At the r²SCAN+D3(BJ)-ATM+SOC level, the Pt-Pd compound Pt8Pd (I4/mmm, no. 139) shows a heat of formation of -0.01 eV/atom.
At the r²SCAN+D3(BJ) level, K2NaLiCu4Se4 (C2/m, no. 12) shows a heat of formation of -0.76 eV/atom.
At the r2SCAN meta-GGA level, the Zr-Cu-Ga compound ZrCuGa5 (P4/mmm, no. 123) shows a heat of formation of -0.26 eV/atom.
According to optB88-vdW, SrIrRh (Imma) (remark: doubtful: it includes the strain energy of another functional's geometry) has a heat of formation of -0.38 eV/atom.
At the BEEF-vdW level, SnGe8Si3 (P3m1, no. 156) shows a heat of formation of 0.08 eV/atom.
At the r2SCAN meta-GGA level, the cesium aluminum selenide CsAlSe2 (C2/c, no. 15) shows a heat of formation of -1.40 eV/atom.
At the MACE-MPA-0 (machine-learned potential) level, LaGdLu2Co4Si4 (Imm2, no. 44) shows a heat of formation of -0.71 eV/atom.
At the PET-OMat-S (machine-learned potential) level, the zirconium nickel arsenide Zr2NiAs4 (P-4m2, no. 115) shows a heat of formation of -0.77 eV/atom.
According to r2SCAN meta-GGA, TaCoNiCu (Pmmm) has a heat of formation of 0.02 eV/atom.
According to mBEEF, the titanium molybdenum silicide Ti2MoSi6 (C222, no. 21) (remark: doubtful: it includes the strain energy of another functional's geometry) has a heat of formation of -0.44 eV/atom.
According to HSE06 hybrid DFT, the La-In compound LaIn (Imma, no. 74) (remark: doubtful: it includes the strain energy of another functional's geometry) has a heat of formation of -0.63 eV/atom.
According to GGA-PBEsol, Ca2RhAuN (P4/mmm) has a heat of formation of -0.75 eV/atom.